First-principles data

Compound  Case  Functional  Isotropic part of the nitrogen-14 hyperfine tensor [MHz]  ¹⁴N anisotropic hyperfine constant b (A∥ = a + 2b) [MHz]  ¹⁴N nuclear quadrupole coupling constant [MHz]  EFG asymmetry (Vxx − Vyy)/Vzz  ∫(ρ↑ − ρ↓) dV over the atom's Voronoi cell [electrons]
beta-Si3N4  Vac_Si defect, charge -1, spin 1/2, about C1 symmetry, nucleus: N with 1 N at 1.50 Å and 2 Si at 1.73 to 1.77 Å, part of the defect, 4.01 Å from the atom with the most spin  hybrid DFT (HSE06)  -0.18  0.09  6.91  0.81  0.000